Simulation summary

Crystal  Symmetry  Method  Cell volume per atom [Å³ per atom]
Mg2Ga4SnGeN8  Amm2  DFT-r2SCAN  12.2